Compound & Space group & Case & Theory & Remark & Result \\
\hline
interstitial N at the Σ11 (113)[1-10] symmetric tilt grain boundary in L12 Al3Sc & - & area per solute atom of 1.11 nm² & RPBE & not checked against measurements & segregation energy at the most stable site, relative to an interstitial site in bulk Al$_{3}$Sc (negative = favourable) -0.57 eV \\
180° domain wall on (010) in polar orthorhombic (Pca21) HfO$_{2}$ & - & wall preserving the tetragonal pattern and polar-layer alignment, Δa/a = 0% and Δb/b = +3% at right angles to the polar axis & r²SCAN+rVV10 & not checked against measurements & computed electronic band gap (of a single domain, on the supercell's k-mesh) 4.90 eV; computed electronic band gap (with the walls, on the supercell's k-mesh) 4.71 eV; VBM shift relative to a single domain 0.20 eV; E$_{c}$ − E$_{c}$(single domain) 0.01 eV \\
gas-phase ion-pair formation e⁻ + CuMe → Cu⁺ + CH3⁻ + e⁻ & - & - & ωB97M-V//ωB97X-D3(BJ) & not checked against measurements & reaction threshold energy from thermochemistry at 0 K 10.09 eV \\
N vacancy complexed with added sulfur near the interface of a Si$_{3}$N$_{4}$ film with its Si(001) substrate & - & 0.1 Å on the silicon side of interface no. 1 & HSE06 & one site in one model; this method missed its lab check & Fermi-contact term A$_{iso}$ for Si-29, atom of highest spin density, q = 0 -512.7 MHz \\
gas-phase DEA reaction IrF$_{3}$(OH) + e⁻ → IrF$_{2}$(OH) + F⁻ & - & - & ωB97M-V//ωB97X-D3(BJ) & not checked against measurements & reaction threshold energy from thermochemistry at 0 K 0.35 eV \\
ZrSb & P213 & r2SCAN structure & r²SCAN+SOC + Boltzmann transport with a constant mean free path & the same calculation in r2SCAN missed its lab check; the mean Hall coefficient's sign depends on the scattering that is assumed & low-field Hall coefficient R$_{0}$ at T = 295 K 0.754 ×10⁻¹⁰ m³/C \\
anatase-type TiO$_{2}$ doped with 2 Ti-site V and 2 O-site N per 8 formula units & - & stress-free P21 structure, lowest-energy arrangement identified, parent anatase axes, a ≤ b & LDA & not checked against measurements & unit-cell edge length a 3.759 angstrom; cell length b 3.759 angstrom; c 9.270 angstrom; V$_{f}$.u. 32.74 Å^3; maximum deviation of the cell angles from 90° 0.3 degrees \\
4H-SiC & - & lanthanum substitutional on silicon (LaSi), at the 2a Wyckoff position with 4 C nearest neighbours, average distance 1.88 Å & HSE06 & less sure for a partly filled d or f shell; a charge may not be stable; the host's gap may be too narrow; not checked against measurements & charge-state transition level (+1/+2) referenced to the VBM 0.15 eV; charge-state transition level (+1/+2) under the CBM 2.99 eV \\
short-circuited Pt(111)/wurtzite Al$_{0.67}$Sc$_{0.33}$N(0001)/Pt(111) capacitor & - & 8 cation planes thick, ordered alloy with zigzag chains of the rarer cation, fcc Pt strained to fit the film, abrupt single-domain model, with 1/3 N added for each outermost cation at its top interface & LDA on r²SCAN+rVV10 geometries & not checked against measurements; such voltages were far off in lab checks, mostly with the wrong sign & top-minus-bottom electron barrier asymmetry at D = 0, expressed as a voltage 0.22 V \\
amorphous Ta$_{2}$O$_{5}$ with 4.7×10¹⁴ OH/cm² & - & H2 adsorbed on a full inhibitor layer of trimethoxy(propyl)silane (bound by Si(nPr)(OMe)3 + H* → SiC5H13O2* + CH4O; 1.6 per nm²), 1.27 nm² supercell & ωB97M-V//r²SCAN+rVV10 & r2SCAN+rVV10 missed its lab check on layers' densities and losses; one patch of a glass that a learned potential made; the slab has a lower form & ΔE$_{ads}$ for the molecularly adsorbed state (negative = stable) -0.08 eV \\
Ge-doped 4H-SiC (P6₃mc, 3.0×10²¹ cm⁻³, 6.25% of Si sites substituted) & - & neutral impurity under periodic boundary conditions, hexagonal-layer site surrounded by 4 C, site-symmetry group 3m, cell held at the undoped r2SCAN lattice, without spin-orbit coupling & LAK on r²SCAN geometries & not checked against measurements; another form is close in energy, and other methods may prefer it & number of free carriers per dopant atom in the host bands 0.00 \\
Al-doped 4H-SiC (P6₃mc, 1.0×10²¹ cm⁻³, 2.08% of Si sites substituted) & - & neutral impurity under periodic boundary conditions, hexagonal-layer site surrounded by 4 C, site-symmetry group 3m, cell held at the undoped r2SCAN lattice, without spin-orbit coupling & TASK on r²SCAN geometries & not checked against measurements; another form is close in energy, and other methods may prefer it & Fermi level depth below the valence band maximum (undoped host, rigid-band approximation, same hole concentration) 0.168 eV; DOS at the Fermi level in the rigid-band approximation (undoped host, same hole density) 9e+21 per eV per cm³ \\